Calculated properties

Calculations on 1T-PdS2 with DFT (LDA) yield a D(E) averaged from about 0.2 eV below to about 0.2 eV above EF of 0.332 states/eV per atom and a Fermi velocity averaged over the Fermi surface of 3.985 10⁵ m/s.
Calculations on V8Au (space group I4/mmm, #139) ((001)-plane biaxial strain: +2%) with DFT (LDA) yield a D(E) averaged from about 0.2 eV below to about 0.2 eV above EF of 1.070 states/eV per atom.
Calculations on BaAgCuAs2 (space group I-4m2, #119) with r2SCAN+SOC yield a D(E) averaged from about 0.2 eV below to about 0.2 eV above EF of 0.330 states/eV per atom.
With DFT-HSE06, we obtain for WP2 (space group Cmc21, #36) ((001)-plane biaxial strain: -2%) a D(E) averaged from about 0.2 eV below to about 0.2 eV above EF of 0.122 states/eV per atom, a strain energy of 16.93 meV/atom and a mean in-plane normal stress in the tension-positive convention of -9.504 GPa.